* gaseous AsH2I, name: iodoarsine: binary-encounter-Bethe (BEB) theory on G0W0 levels//ωB97X-D3(BJ) (remark: not checked against measurements) total electron-impact ionization cross section at 10 eV 0.170 Å², total electron-impact ionization cross section at 12 eV 1.23 Å², total electron-impact ionization cross section at 15 eV 3.26 Å², total electron-impact ionization cross section at 20 eV 6.01 Å², total electron-impact ionization cross section at 30 eV 9.18 Å², total electron-impact ionization cross section at 50 eV 10.8 Å²
* gaseous VCl3(OtBu), name: (tert-butoxo)trichlorovanadium: binary-encounter-Bethe (BEB) theory on Hartree-Fock orbitals with an ωB97M-V threshold (remark: not checked against measurements; its ionization threshold is unsure) total electron-impact ionization cross section at 10 eV 0.0756 Å², total electron-impact ionization cross section at 12 eV 0.222 Å², total electron-impact ionization cross section at 15 eV 1.72 Å², total electron-impact ionization cross section at 20 eV 6.79 Å², total electron-impact ionization cross section at 30 eV 14.3 Å², total electron-impact ionization cross section at 50 eV 21.0 Å²
* gaseous SeCl(NHtBu), name: (tert-butylamido)chloroselenium: binary-encounter-Bethe (BEB) theory on Hartree-Fock orbitals with an ωB97M-V threshold (remark: not checked against measurements) total electron-impact ionization cross section at 10 eV 0.317 Å², total electron-impact ionization cross section at 12 eV 0.915 Å², total electron-impact ionization cross section at 15 eV 2.68 Å², total electron-impact ionization cross section at 20 eV 7.00 Å², total electron-impact ionization cross section at 30 eV 13.2 Å², total electron-impact ionization cross section at 50 eV 18.4 Å²
* gaseous Sn(SiH3)4, name: tetrakis(silyl)tin: binary-encounter-Bethe (BEB) theory on G0W0 levels//ωB97X-D3(BJ) (remark: not checked against measurements) total electron-impact ionization cross section at 10 eV 0.257 Å², total electron-impact ionization cross section at 12 eV 1.65 Å², total electron-impact ionization cross section at 15 eV 5.52 Å², total electron-impact ionization cross section at 20 eV 12.0 Å², total electron-impact ionization cross section at 30 eV 19.8 Å², total electron-impact ionization cross section at 50 eV 23.7 Å²
* gaseous BMe2(dmp), name: (3-dimethylaminopropyl)dimethylborane: binary-encounter-Bethe (BEB) theory on Hartree-Fock orbitals with an ωB97M-V threshold (remark: not checked against measurements) total electron-impact ionization cross section at 10 eV 0.148 Å², total electron-impact ionization cross section at 12 eV 0.679 Å², total electron-impact ionization cross section at 15 eV 2.57 Å², total electron-impact ionization cross section at 20 eV 7.56 Å², total electron-impact ionization cross section at 30 eV 15.2 Å², total electron-impact ionization cross section at 50 eV 21.7 Å²
* gaseous RuH(CO), name: carbonylhydridoruthenium: binary-encounter-Bethe (BEB) theory on Hartree-Fock orbitals with an ωB97M-V threshold (remark: not checked against measurements) total electron-impact ionization cross section at 10 eV 0.185 Å²
* gaseous BH2(NiPr2), name: (diisopropylamino)borane: binary-encounter-Bethe (BEB) theory on G0W0 levels//ωB97X-D3(BJ) (remark: not checked against measurements) total electron-impact ionization cross section at 10 eV 0.0715 Å², total electron-impact ionization cross section at 12 eV 0.417 Å², total electron-impact ionization cross section at 15 eV 2.39 Å², total electron-impact ionization cross section at 20 eV 7.50 Å², total electron-impact ionization cross section at 30 eV 15.0 Å², total electron-impact ionization cross section at 50 eV 21.1 Å²
* gaseous MoO2(OEt), name: ethoxodioxomolybdenum: binary-encounter-Bethe (BEB) theory on G0W0 levels//ωB97X-D3(BJ) (remark: not checked against measurements) total electron-impact ionization cross section at 10 eV 0.0714 Å², total electron-impact ionization cross section at 12 eV 0.337 Å², total electron-impact ionization cross section at 15 eV 1.63 Å², total electron-impact ionization cross section at 20 eV 4.75 Å², total electron-impact ionization cross section at 30 eV 9.39 Å², total electron-impact ionization cross section at 50 eV 13.6 Å²
* gaseous WO2, name: tungsten dioxide: binary-encounter-Bethe (BEB) theory on G0W0 levels//ωB97X-D3(BJ) (remark: not checked against measurements; spin-contaminated) total electron-impact ionization cross section at 10 eV 0.217 Å², total electron-impact ionization cross section at 12 eV 0.610 Å², total electron-impact ionization cross section at 15 eV 1.52 Å², total electron-impact ionization cross section at 20 eV 3.38 Å², total electron-impact ionization cross section at 30 eV 5.70 Å², total electron-impact ionization cross section at 50 eV 7.63 Å²
* gaseous VCl3(NHtBu), name: (tert-butylamido)trichlorovanadium: binary-encounter-Bethe (BEB) theory on G0W0 levels//ωB97X-D3(BJ) (remark: not checked against measurements) total electron-impact ionization cross section at 10 eV 0.0289 Å², total electron-impact ionization cross section at 12 eV 0.457 Å², total electron-impact ionization cross section at 15 eV 3.52 Å², total electron-impact ionization cross section at 20 eV 9.87 Å², total electron-impact ionization cross section at 30 eV 18.7 Å², total electron-impact ionization cross section at 50 eV 25.9 Å²
* gaseous GePhCl3, name: trichloro(phenyl)germane: binary-encounter-Bethe (BEB) theory on G0W0 levels//ωB97X-D3(BJ) (remark: not checked against measurements) total electron-impact ionization cross section at 10 eV 0.0397 Å², total electron-impact ionization cross section at 12 eV 0.745 Å², total electron-impact ionization cross section at 15 eV 3.85 Å², total electron-impact ionization cross section at 20 eV 10.0 Å², total electron-impact ionization cross section at 30 eV 18.6 Å², total electron-impact ionization cross section at 50 eV 25.4 Å²
* gaseous RuH(hfac)(CO)2, name: dicarbonyl(hexafluoroacetylacetonato)hydridoruthenium: binary-encounter-Bethe (BEB) theory on Hartree-Fock orbitals with an ωB97M-V threshold (remark: not checked against measurements) total electron-impact ionization cross section at 10 eV 0.0681 Å², total electron-impact ionization cross section at 12 eV 0.342 Å², total electron-impact ionization cross section at 15 eV 1.40 Å², total electron-impact ionization cross section at 20 eV 4.09 Å², total electron-impact ionization cross section at 30 eV 11.4 Å², total electron-impact ionization cross section at 50 eV 19.6 Å²
* gaseous GeH3(hmds), name: (bis(trimethylsilyl)amino)germane: binary-encounter-Bethe (BEB) theory on Hartree-Fock orbitals with an ωB97M-V threshold (remark: not checked against measurements) total electron-impact ionization cross section at 10 eV 0.242 Å², total electron-impact ionization cross section at 12 eV 0.729 Å², total electron-impact ionization cross section at 15 eV 3.14 Å², total electron-impact ionization cross section at 20 eV 10.2 Å², total electron-impact ionization cross section at 30 eV 20.2 Å², total electron-impact ionization cross section at 50 eV 28.0 Å²
* gaseous MoCl4(NCMe)2, name: bis(acetonitrile)tetrachloromolybdenum: binary-encounter-Bethe (BEB) theory on Hartree-Fock orbitals with an ωB97M-V threshold (remark: not checked against measurements; its ionization threshold is unsure) total electron-impact ionization cross section at 10 eV 0.411 Å², total electron-impact ionization cross section at 12 eV 1.65 Å²
* gaseous OsOCl2, name: dichlorooxoosmium: binary-encounter-Bethe (BEB) theory on G0W0 levels//ωB97X-D3(BJ) (remark: not checked against measurements) total electron-impact ionization cross section at 10 eV 0.134 Å², total electron-impact ionization cross section at 12 eV 0.627 Å², total electron-impact ionization cross section at 15 eV 2.10 Å², total electron-impact ionization cross section at 20 eV 5.28 Å², total electron-impact ionization cross section at 30 eV 9.51 Å², total electron-impact ionization cross section at 50 eV 12.9 Å²
* gaseous TeCl(OMe), name: chloro(methoxo)tellurium: binary-encounter-Bethe (BEB) theory on G0W0 levels//ωB97X-D3(BJ) (remark: not checked against measurements) total electron-impact ionization cross section at 10 eV 0.425 Å², total electron-impact ionization cross section at 12 eV 1.05 Å², total electron-impact ionization cross section at 15 eV 2.77 Å², total electron-impact ionization cross section at 20 eV 5.76 Å², total electron-impact ionization cross section at 30 eV 9.82 Å², total electron-impact ionization cross section at 50 eV 12.9 Å²
* gaseous CuF(dmap), name: (1-dimethylamino-2-propoxo)fluorocopper: binary-encounter-Bethe (BEB) theory on G0W0 levels//ωB97X-D3(BJ) (remark: not checked against measurements) total electron-impact ionization cross section at 10 eV 0.0812 Å², total electron-impact ionization cross section at 12 eV 0.495 Å², total electron-impact ionization cross section at 15 eV 1.94 Å², total electron-impact ionization cross section at 20 eV 5.74 Å², total electron-impact ionization cross section at 30 eV 12.1 Å², total electron-impact ionization cross section at 50 eV 18.4 Å²
* gaseous SbMe2(OiPr), name: isopropoxodimethylantimony: binary-encounter-Bethe (BEB) theory on Hartree-Fock orbitals with an ωB97M-V threshold (remark: not checked against measurements) total electron-impact ionization cross section at 10 eV 0.374 Å², total electron-impact ionization cross section at 12 eV 1.01 Å², total electron-impact ionization cross section at 15 eV 2.61 Å², total electron-impact ionization cross section at 20 eV 6.93 Å², total electron-impact ionization cross section at 30 eV 13.3 Å², total electron-impact ionization cross section at 50 eV 18.5 Å²
* gaseous SnCl2Br, name: bromodichlorotin: binary-encounter-Bethe (BEB) theory on G0W0 levels//ωB97X-D3(BJ) (remark: not checked against measurements) total electron-impact ionization cross section at 10 eV 0.0343 Å², total electron-impact ionization cross section at 12 eV 0.405 Å², total electron-impact ionization cross section at 15 eV 2.79 Å², total electron-impact ionization cross section at 20 eV 6.71 Å², total electron-impact ionization cross section at 30 eV 11.5 Å², total electron-impact ionization cross section at 50 eV 14.7 Å²
* gaseous InH(OH), name: hydrido(hydroxo)indium: binary-encounter-Bethe (BEB) theory on G0W0 levels//ωB97X-D3(BJ) (remark: not checked against measurements) total electron-impact ionization cross section at 10 eV 0.238 Å², total electron-impact ionization cross section at 12 eV 0.619 Å², total electron-impact ionization cross section at 15 eV 1.52 Å², total electron-impact ionization cross section at 20 eV 2.93 Å², total electron-impact ionization cross section at 30 eV 4.80 Å², total electron-impact ionization cross section at 50 eV 6.59 Å²
* gaseous Ga(OH), name: hydroxogallium: binary-encounter-Bethe (BEB) theory on G0W0 levels//ωB97X-D3(BJ) (remark: not checked against measurements) total electron-impact ionization cross section at 10 eV 0.0616 Å², total electron-impact ionization cross section at 12 eV 0.389 Å², total electron-impact ionization cross section at 15 eV 1.13 Å², total electron-impact ionization cross section at 20 eV 2.24 Å², total electron-impact ionization cross section at 30 eV 3.70 Å², total electron-impact ionization cross section at 50 eV 5.05 Å²
* gaseous SnCl3(OPh), name: trichloro(phenoxo)tin: binary-encounter-Bethe (BEB) theory on G0W0 levels//ωB97X-D3(BJ) (remark: not checked against measurements) total electron-impact ionization cross section at 10 eV 0.248 Å², total electron-impact ionization cross section at 12 eV 0.935 Å², total electron-impact ionization cross section at 15 eV 3.94 Å², total electron-impact ionization cross section at 20 eV 10.4 Å², total electron-impact ionization cross section at 30 eV 19.5 Å², total electron-impact ionization cross section at 50 eV 26.8 Å²
* gaseous Co(CO)2(NO), name: dicarbonyl(nitrosyl)cobalt: binary-encounter-Bethe (BEB) theory on G0W0 levels//ωB97X-D3(BJ) (remark: not checked against measurements; spin-contaminated) total electron-impact ionization cross section at 10 eV 0.324 Å², total electron-impact ionization cross section at 12 eV 0.880 Å², total electron-impact ionization cross section at 15 eV 1.65 Å², total electron-impact ionization cross section at 20 eV 3.66 Å², total electron-impact ionization cross section at 30 eV 7.48 Å², total electron-impact ionization cross section at 50 eV 11.3 Å²
* gaseous LaCl2(SH), name: dichloro(sulfanyl)lanthanum: binary-encounter-Bethe (BEB) theory on G0W0 levels//ωB97X-D3(BJ) (remark: not checked against measurements) total electron-impact ionization cross section at 10 eV 0.0237 Å², total electron-impact ionization cross section at 12 eV 0.920 Å², total electron-impact ionization cross section at 15 eV 3.92 Å², total electron-impact ionization cross section at 20 eV 8.10 Å², total electron-impact ionization cross section at 30 eV 13.1 Å², total electron-impact ionization cross section at 50 eV 16.7 Å²
* gaseous ZrF2(NMe2)2, name: bis(dimethylamido)difluorozirconium: binary-encounter-Bethe (BEB) theory on G0W0 levels//ωB97X-D3(BJ) (remark: not checked against measurements) total electron-impact ionization cross section at 10 eV 0.345 Å², total electron-impact ionization cross section at 12 eV 1.03 Å², total electron-impact ionization cross section at 15 eV 2.70 Å², total electron-impact ionization cross section at 20 eV 7.50 Å², total electron-impact ionization cross section at 30 eV 14.8 Å², total electron-impact ionization cross section at 50 eV 21.3 Å²
* gaseous SeH(NiPr2), name: (diisopropylamido)hydridoselenium: binary-encounter-Bethe (BEB) theory on Hartree-Fock orbitals with an ωB97M-V threshold (remark: not checked against measurements) total electron-impact ionization cross section at 10 eV 0.509 Å², total electron-impact ionization cross section at 12 eV 1.30 Å², total electron-impact ionization cross section at 15 eV 3.27 Å², total electron-impact ionization cross section at 20 eV 8.19 Å², total electron-impact ionization cross section at 30 eV 15.4 Å², total electron-impact ionization cross section at 50 eV 21.4 Å²
* gaseous Hf(OMe)4(PH3), name: tetramethoxo(phosphine)hafnium: binary-encounter-Bethe (BEB) theory on G0W0 levels//ωB97X-D3(BJ) (remark: not checked against measurements) total electron-impact ionization cross section at 10 eV 0.113 Å², total electron-impact ionization cross section at 12 eV 1.48 Å², total electron-impact ionization cross section at 15 eV 4.17 Å², total electron-impact ionization cross section at 20 eV 10.8 Å², total electron-impact ionization cross section at 30 eV 20.0 Å², total electron-impact ionization cross section at 50 eV 27.8 Å²
* gaseous GaMe2(GeH3), name: (germyl)dimethylgallium: binary-encounter-Bethe (BEB) theory on G0W0 levels//ωB97X-D3(BJ) (remark: not checked against measurements) total electron-impact ionization cross section at 10 eV 0.151 Å², total electron-impact ionization cross section at 12 eV 0.814 Å², total electron-impact ionization cross section at 15 eV 2.78 Å², total electron-impact ionization cross section at 20 eV 6.49 Å², total electron-impact ionization cross section at 30 eV 11.2 Å², total electron-impact ionization cross section at 50 eV 14.5 Å²
* gaseous AlCl(OH2), name: aquachloroaluminium: binary-encounter-Bethe (BEB) theory on G0W0 levels//ωB97X-D3(BJ) (remark: not checked against measurements) total electron-impact ionization cross section at 10 eV 0.522 Å², total electron-impact ionization cross section at 12 eV 1.28 Å², total electron-impact ionization cross section at 15 eV 2.84 Å², total electron-impact ionization cross section at 20 eV 5.13 Å², total electron-impact ionization cross section at 30 eV 7.91 Å², total electron-impact ionization cross section at 50 eV 9.73 Å²
* gaseous Si(nPr)Cl, name: chloro(propyl)silicon: binary-encounter-Bethe (BEB) theory on G0W0 levels//ωB97X-D3(BJ) (remark: not checked against measurements) total electron-impact ionization cross section at 10 eV 0.269 Å², total electron-impact ionization cross section at 12 eV 0.750 Å², total electron-impact ionization cross section at 15 eV 2.71 Å², total electron-impact ionization cross section at 20 eV 6.54 Å², total electron-impact ionization cross section at 30 eV 11.7 Å², total electron-impact ionization cross section at 50 eV 15.5 Å²
* gaseous IrO2I, name: iododioxoiridium: binary-encounter-Bethe (BEB) theory on G0W0 levels//ωB97X-D3(BJ) (remark: not checked against measurements) total electron-impact ionization cross section at 10 eV 0.0430 Å², total electron-impact ionization cross section at 12 eV 0.647 Å², total electron-impact ionization cross section at 15 eV 2.30 Å², total electron-impact ionization cross section at 20 eV 5.23 Å², total electron-impact ionization cross section at 30 eV 9.20 Å², total electron-impact ionization cross section at 50 eV 12.4 Å²